Calculated properties

Formula	Space group	System	Functional	Relative change in volume ΔV/V0 [%]
HfPbLa₂O₆	R-3	under an applied pressure of 2 GPa	DFT (PBE)	-2.212
Pb₅C₃Ge₂	P3m1	under an applied pressure of 1.5 GPa	r2SCAN meta-GGA	-3.544
Sb₃GaAs₄	P3m1	under an applied pressure of 1 GPa	DFT (PBEsol)	-3.256
Sn₃Cu₂Ni₆Pd	P-3m1	under an applied pressure of 3 GPa	DFT (PBEsol)	-1.623